Computed values

| compound | space group | system | functional | lowest optical phonon at the zone centre (negative if imaginary) [cm⁻¹] |
|---|---|---|---|---|
| Sc₃Ga₂Al₂N₇ | R3̄m | - | PET-OMat-S (machine-learned potential) | 79.12 |
| Nb₃V₂Cr | Cmmm | +3.6% biaxial strain in (001), no Poisson relaxation | DFT-HSE06 | 101.4 |